- gaseous GaCl2(Me-amd), name: dichloro(N,N'-dimethylacetamidinato)gallium: G0W0@ωB97X-D3(BJ)//ωB97X-D3(BJ) (remark: not checked against measurements) binding energy of occupied level 20 counted down from the HOMO, degenerate levels counted once 23.8 eV, binding energy of occupied level 21 counted down from the HOMO, degenerate levels counted once 24.4 eV, binding energy of occupied level 22 counted down from the HOMO, degenerate levels counted once 24.4 eV, binding energy of occupied level 23 counted down from the HOMO, degenerate levels counted once 26.4 eV, binding energy of occupied level 24 counted down from the HOMO, degenerate levels counted once 26.5 eV, binding energy of occupied level 25 counted down from the HOMO, degenerate levels counted once 27.6 eV
- gaseous ZnCl(NiPr2), name: chloro(diisopropylamido)zinc: G0W0@ωB97X-D3(BJ)//ωB97X-D3(BJ) (remark: not checked against measurements) binding energy of occupied level 20 counted down from the HOMO, degenerate levels counted once 22.5 eV, binding energy of occupied level 21 counted down from the HOMO, degenerate levels counted once 23.2 eV, binding energy of occupied level 22 counted down from the HOMO, degenerate levels counted once 24.1 eV, binding energy of occupied level 23 counted down from the HOMO, degenerate levels counted once 25.2 eV, binding energy of occupied level 24 counted down from the HOMO, degenerate levels counted once 27.5 eV